Calculated properties

Calculations on one triplet O2 molecule in amorphous SiO_x network with stoichiometry x = 1.5 (represented by Si44O66) (at the minimum-energy site of one simulation cell, centre 2.99 Å from the closest atom of the guest-free glass, closest contact O···O = 2.93 Å) with r²SCAN+rVV10 (remark: not checked against measurements; the glass is a bond-switching model; the search can miss sites where the gas takes an electron or reacts) yield an energy of solution from the gas phase (negative if energetically favourable) of -0.32 eV and a vibrational zero-point contribution to the solution energy E_sol of 0.02 eV. With optB86b-vdW on r²SCAN geometries, we obtain for Ge substituting for Ti in RuTi (space group Pm-3m, #221) (chemical potentials bounded by the elemental phases or spontaneous vacancy formation, competing compounds not considered) (remark: not checked against measurements) a Ge impurity formation energy in the Ru-rich limit, referenced to bulk Ge of -1.11 eV and a Ge impurity formation energy in the Ti-rich limit, referenced to bulk Ge of 0.42 eV. With r²SCAN on r²SCAN+rVV10 geometries, we obtain for one H2 molecule in As2Se3 in the amorphous state (most favorable site in one cell, center to nearest glass atom 3.15 Å before insertion, shortest contact after insertion 3.14 Å for H–As) (remark: not checked against measurements; a learned potential made the glass) an energy of solution from the gas phase (negative if energetically favourable) of -0.02 eV. With RPBE on r²SCAN geometries, we obtain for Ti substituting for Si in Mo3Si (space group Pm-3n, #223) (chemical potentials bounded by the elemental phases or spontaneous vacancy formation, competing compounds not considered) (remark: not checked against measurements) a Ti impurity formation energy in the Mo-rich limit, referenced to bulk Ti of -0.04 eV and a Ti impurity formation energy in the Si-rich limit, referenced to bulk Ti of 1.18 eV. With r²SCAN+rVV10, we obtain for one H2 molecule in GeO2 in the amorphous state (most favorable site in one cell, center to nearest glass atom 3.01 Å before insertion, shortest contact after insertion 2.75 Å for H–O) (remark: not checked against measurements; a learned potential made the glass) an energy of solution from the gas phase (negative if energetically favourable) of -0.16 eV and a vibrational zero-point contribution to the solution energy E_sol of 0.06 eV. With PBEsol on r²SCAN geometries, we obtain for Mg on Si's site in IrSi (space group Pnma) (rich limits set by the pure elements or spontaneous vacancies, ignoring other compounds) (remark: not checked against measurements) a Mg impurity formation energy in the Ir-rich limit, referenced to bulk Mg of 0.22 eV and a Mg impurity formation energy in the Si-rich limit, referenced to bulk Mg of 1.68 eV. Calculations on Ni_i in amorphous Zr2Al2O7 (q = 0, average of the lowest-energy sites of the cells) with DD-PBE0 on r²SCAN geometries (remark: not checked against measurements; a learned potential made the glass; charge or spin leaves the guest in some cells; an electronic state is unsure) yield a solution energy (atomic Ni reference) of -1.44 eV. With RPBE on r²SCAN geometries, we obtain for interstitial Nb in TiSi (space group Pnma, #62) (remark: not checked against measurements; it pushes an atom of Ti off its site) a solution energy of Nb relative to bulk Nb of 4.97 eV. With HSE06 on r²SCAN geometries, we obtain for a single Co impurity atom in low-density glassy SiO2 (q = -1, midgap Fermi level, mean over the most stable site in each supercell) (remark: not checked against measurements; the glass is a bond-switching model) a solution energy (atomic Co reference) of 1.66 eV. Calculations on an extra Bi atom in hydrogenated amorphous silicon nitride (SiN:H) with 20% H (charge -1, Fermi level at mid-gap, mean over cells' lowest sites) with DD-PBE0 on r²SCAN geometries (remark: not checked against measurements; the glass is a bond-switching model; the guest binds to a flaw of the glass in some cells) yield a solution energy (atomic Bi reference) of 0.18 eV. With RPBE on r²SCAN geometries, we obtain for Sb substituting for Mo in MoSi2 (space group I4/mmm, #139) (remark: not checked against measurements; may not be converged with the cell's size) a Sb impurity formation energy, referenced to bulk Sb and bulk Mo of 6.84 eV. With PBEsol on r²SCAN geometries, we obtain for Mn substituting for Hf in HfB2 (space group P6/mmm, #191) (remark: not checked against measurements; may not be converged with the cell's size) a Mn impurity formation energy, referenced to bulk Mn and bulk Hf of 3.53 eV. Calculations on Sn substituting for Zr in ZrC (space group Fm-3m, #225) (chemical potentials bounded by the elemental phases or spontaneous vacancy formation, competing compounds not considered) with optB86b-vdW on r²SCAN geometries (remark: not checked against measurements) yield a Sn impurity formation energy in the Zr-rich limit, referenced to bulk Sn of 5.09 eV and a Sn impurity formation energy in the C-rich limit, referenced to bulk Sn of 3.90 eV. With RPBE on rescaled r²SCAN geometries, we obtain for N trapped at a vacancy of O in RuO2 (space group P42/mnm) (N next to 3 Ru, including the vacancy's formation, N taken from NH3 with release of H2, removed O referred to the pure element) (remark: not checked against measurements; run without spin, though r2SCAN would give the crystal moments) an energy of solution ΔE_sol (ZPE not included) of 3.10 eV and a heat of solution with the ZPE correction calculated in r2SCAN of 2.69 eV. With PBEsol on r²SCAN geometries, we obtain for tantalum interstitial in hydrogenated silicon nitride glass (SiN:H), 20 at.% hydrogen (q = +2, midgap Fermi level, mean over the most stable site in each supercell) (remark: not checked against measurements; the glass is a bond-switching model; the glass settled further in some cells) a solution energy relative to bulk Ta of 3.21 eV and a solution energy (atomic Ta reference) of -5.72 eV. With optB86b-vdW on r²SCAN geometries, we obtain for Zn on a lattice site in Ta (space group Im-3m, #229) (remark: not checked against measurements) a solution energy of Zn relative to bulk Zn of 0.48 eV.